Computed values

We ran B3PW91 on monoclinic ordered Hf0.5Zr0.5S3 (Pm) and found that its absorption edge at α = 10 μm⁻¹ is 3.105 eV, its R(589 nm) is 22.38 %, its refractive index at a wavelength of 589 nm is 2.796, its absorption index k at 589 nm is 0.000, its refractive index at a wavelength of 193 nm is 2.818 and its absorption index k at 193 nm is 2.298.

When trigonal BaLaPd2P2 (P-3m1) (-1.2% equibiaxial strain in (0001)) is calculated with DFT-PBEsol, the atomic volume is 21.6 Å3/atom.

When GeSi6C3 (R3m) (at 3 GPa) is calculated with rev-vdW-DF2, the atomic volume is 13.7 Å3/atom.

We ran DFT-r2SCAN on hexagonal Li2Ba2PBi (P-6m2) and found that its computed minimum direct band gap is 1.006 eV.

When Co3AuN (P-4m2) is calculated with DFT-PBEsol (remark: not the ground state), the density is 12.05 g cm⁻³, the mean distance to the closest neighbouring atom is 2.034 Å, the length of lattice vector a is 3.758 Å, the lattice parameter c is 3.784 Å and the Co-site bond length averaged over the 2 nearest neighbours is 1.884 Å.

When rhombohedral Ti2GeN (R-3m) is calculated with rev-vdW-DF2 (remark: doubtful: it includes the strain energy of another functional's geometry), the ΔHf is -1.24 eV/atom.

When tetragonal W2FeB2 (P4/mbm) (+0.5% [001] uniaxial strain) is calculated with DFT-PBEsol, the atomic volume is 10.3 Å3/atom.

We ran DFT-PBEsol on antiperovskite FeCo3N (uniaxial ε_[110] = +2.4%, ε⊥ = 0) and found that its mean distance to the closest neighbouring atom is 2.004 Å, its smallest first-neighbour distance of nitrogen is 1.843 Å and its maximum first-shell N–neighbour separation r_max is 1.865 Å.